{"compound": "Ge_Ru substitutional defect in amorphous Ru80P20", "system": "site average", "method": "r²SCAN", "remark": "a learned potential made the glass", "Bader charge on the Ge atom [e]": 0.29, "V_Bader(Ge) [Å³]": 12.9, "magnetic moment of the germanium atom, m(Ge) [Bohr magnetons]": 0, "minimum interatomic distance to Ge [Å]": 2.49}
{"compound": "MoC (molybdenum monocarbide)", "space_group": "P-6m2, hexagonal", "system": "Ge diffusing by the vacancy mechanism, substituting for C, as a complex with a vacant C site", "method": "r²SCAN", "net atomic charge of Ge from Bader analysis, lowest-energy state [e]": -0.37, "local magnetic moment on Ge in the most stable configuration [Bohr magnetons]": 0, "relaxation volume Ω_rel of the lowest-energy state [Å³]": 11.0, "d_min(Ge-Mo) in the lowest-energy configuration [Å]": 2.33, "d_min(Ge-C) in the lowest-energy configuration [Å]": 2.83}
{"compound": "NbC (niobium carbide)", "space_group": "Fm-3m, cubic", "system": "Ge diffusing by the vacancy mechanism, substituting for Nb, as a complex with a vacant Nb site", "method": "r²SCAN", "Bader charge on Ge at the saddle point [e]": 1.17, "transition-state germanium magnetic moment [Bohr magnetons]": 0, "V_rel (saddle point) [Å³]": 5.4, "minimum Ge-C distance at the transition state [Å]": 1.96, "minimum Ge-Nb distance at the transition state [Å]": 2.54}
{"compound": "unpassivated germanium (100) in the p(2×2) tilted-dimer structure", "system": "surface Ge atom (bonded to 3 Ge, and to Ti of the adsorbate; 0.3 Å below the adsorbate-free surface's top heavy atom) beside the adsorbed product of the step Ti(NMe2)4 → Ti(NMe2)3* + NMe2*, at a coverage of 0.78/nm²", "method": "r2SCAN on r2SCAN+rVV10 geometries", "remark": "the product may have lower forms", "Bader charge on Ge in the ground state [e]": -0.28, "net Bader charge of the core-ionized germanium atom, core-hole charge included [e]": -0.57}
{"compound": "zinc-blende SiGe", "space_group": "F-43m", "system": "Au on Si's site, an ordered alloy, charge -1, atom: Ge with 3 Si at 2.35 to 2.39 Å and 1 Au at 2.44 Å, 2.4 Å from the defect", "method": "r²SCAN", "remark": "the ground state's spin is unsure", "ground-state Bader charge of Ge [e]": -0.14, "Bader charge difference Δq of Ge (defective minus pristine crystal) [e]": 0.21}
{"compound": "Pd2Si (palladium silicide)", "space_group": "P-62m, hexagonal", "system": "Ge_Pd center, lowest-energy inequivalent site", "method": "r²SCAN", "Bader charge on Ge [e]": 0.30, "Ge site moment, m(Ge) [Bohr magnetons]": 0, "V_rel [Å³]": 4.4, "shortest Ge-Pd interatomic distance [Å]": 2.71, "shortest Ge-Si interatomic distance [Å]": 2.73}
{"compound": "alpha-alumina", "space_group": "R-3c, rhombohedral", "system": "Ge_Al-Ge_Al pair, charge 0, atom: Ge with 6 O at 1.90 to 1.91 Å, part of the defect", "method": "r²SCAN", "ground-state Bader charge of Ge [e]": 2.53}
{"compound": "titanium aluminum nitride (Ti2AlN)", "space_group": "P6_3/mmc, hexagonal", "system": "Ge hopping between interstitial positions", "method": "r²SCAN", "net atomic charge of Ge from Bader analysis, lowest-energy state [e]": -2.59, "local magnetic moment on Ge in the most stable configuration [Bohr magnetons]": 0, "relaxation volume Ω_rel of the lowest-energy state [Å³]": 10.7, "d_min(Ge-Al) in the lowest-energy configuration [Å]": 2.32, "d_min(Ge-Ti) in the lowest-energy configuration [Å]": 2.75}